DFT results

Formula & Symmetry & Case & Method & Result \\
\hline
C18H14O2Se2 & P-1 & +3% biaxial strain in the (001) plane, other dimensions held & rVV10 & strain energy 1.895 meV/atom; average of the two in-plane principal stresses (tension taken as positive) 0.813 GPa \\
Li4In2Al2Se3S5 & P1 & +0.5% biaxial strain in the (100) plane & PET-OMAD-S (machine-learned potential) & strain energy 0.273 meV/atom; average of the two in-plane principal stresses (tension taken as positive) 0.392 GPa \\
Hg2 S5 Zn3 & R3m & -3% uniaxial strain along [1-100] & PET-OMAD-S (machine-learned potential) & strain energy 3.748 meV/atom; uniaxial stress (+ tensile, − compressive) -1.834 GPa \\
Sc6 Se1 Te8 & P3m1 & +2% biaxial strain in the (0001) plane, other dimensions held & r2SCAN+rVV10 & strain energy 6.827 meV/atom; average of the two in-plane principal stresses (tension taken as positive) 1.867 GPa \\
scandium thiophosphate (ScPS4) & P-1 & -2.25% biaxial strain in the (001) plane & rev-vdW-DF2 & strain energy 6.116 meV/atom; average of the two in-plane principal stresses (tension taken as positive) -1.988 GPa \\
Hg5S3Se2 & Cm & +2.4% uniaxial strain along [010], other dimensions held & r²SCAN & strain energy 3.732 meV/atom; uniaxial stress (+ tensile, − compressive) 1.848 GPa \\
CaIrO3-type magnesium metagermanate & - & -2% biaxial strain in the (100) plane & PET-OMAD-S (machine-learned potential) & strain energy 10.78 meV/atom; average of the two in-plane principal stresses (tension taken as positive) -10.01 GPa \\
Cd5SSeTe3 & R3m & +4.5% biaxial strain in the (0001) plane & Stillinger-Weber (force field) & strain energy 34.43 meV/atom; average of the two in-plane principal stresses (tension taken as positive) 3.807 GPa \\
Fe2 Pd7 Pt3 & C2/m & +1.8% shear strain between [010] and [100] & MACE-MPA-0 (machine-learned potential) & strain energy 1.279 meV/atom; shear stress τ 1.512 GPa \\
Al1 In4 P4 Sb1 & Imm2 & +3% biaxial strain in the (001) plane & LAK & strain energy 13.26 meV/atom; average of the two in-plane principal stresses (tension taken as positive) 2.594 GPa \\
Hf2 Pt2 S3 Se5 & P3m1 & +2% uniaxial strain along [1-100], other dimensions held & rev-vdW-DF2 & strain energy 3.640 meV/atom; uniaxial stress (+ tensile, − compressive) 2.680 GPa \\
Co1 Ni1 Sb4 V2 & P-3m1 & +0.75% biaxial strain in the (0001) plane & PET-OMAD-S (machine-learned potential) & strain energy 0.936 meV/atom; average of the two in-plane principal stresses (tension taken as positive) 1.131 GPa \\
2H-ScCuO2 & - & +3.6% shear strain between [1-100] and [11-20] & rigid-ion Morse (force field) & strain energy 1.684 meV/atom; shear stress τ 2.397 GPa \\
In2 La1 Pd1 Pt1 & P4/nmm & +2.25% shear strain between [110] and [001] & GGA-PBEsol & strain energy 1.042 meV/atom \\
GeAsSe & Pnna & +0.75% biaxial strain in the (001) plane & PET-MAD-S 1.6+D3(BJ) (machine-learned potential) & strain energy 0.791 meV/atom; average of the two in-plane principal stresses (tension taken as positive) 0.652 GPa \\
21R-carborundum & R3m & +2.25% shear strain between [1-100] and [11-20] & PET-MAD-S 1.6+D3(BJ) (machine-learned potential) & strain energy 2.730 meV/atom; shear stress τ 3.877 GPa \\
Co1 Hf3 S1 Se1 Ti3 & P-6 & -0.8% biaxial strain in the (0001) plane & PET-OMAD-S (machine-learned potential) & strain energy 1.059 meV/atom; average of the two in-plane principal stresses (tension taken as positive) -1.286 GPa \\
SbInF6 & R-3 & -1.5% biaxial strain in the (0001) plane & r²SCAN & strain energy 0.994 meV/atom; average of the two in-plane principal stresses (tension taken as positive) -0.201 GPa \\
high-temperature hexagonal barium monoaluminate & - & +2.4% uniaxial strain along [0001] & rigid-ion Morse (force field) & strain energy 4.420 meV/atom; uniaxial stress (+ tensile, − compressive) 4.010 GPa \\
YNi2B2C & I4/mmm & +3% shear strain between [001] and [100] & SevenNet-l3i5 (machine-learned potential) & strain energy 1.378 meV/atom; shear stress τ 1.375 GPa \\
VFeIrNi & Pmmm & -1% biaxial strain in the (001) plane & MACE-MPA-0 (machine-learned potential) & strain energy 2.799 meV/atom; average of the two in-plane principal stresses (tension taken as positive) -3.663 GPa \\
Au1 Br6 Cu1 & R-3 & -2% biaxial strain in the (0001) plane & PET-OMat-S (machine-learned potential) & strain energy 1.152 meV/atom; average of the two in-plane principal stresses (tension taken as positive) -0.341 GPa \\
MgCu2-type ZrFe2 & - & -1.5% biaxial strain in the (001) plane, other dimensions held & EAM (force field) & strain energy 9.232 meV/atom; average of the two in-plane principal stresses (tension taken as positive) -7.333 GPa \\
Cl6 In1 Tl1 & C2 & -1.2% biaxial strain in the (001) plane & r2SCAN+D3(BJ) & strain energy 1.645 meV/atom; average of the two in-plane principal stresses (tension taken as positive) -0.647 GPa \\